Computed values

EuTl3(10-10) slab (P6_3/mmc)
functional: RPBE
adsorption energy of whole N2 in RPBE: -0.08 eV

Th4Fe4AlSi3 (P4mm), (001) surface
functional: RPBE
adsorption energy of whole N2 in RPBE: -0.75 eV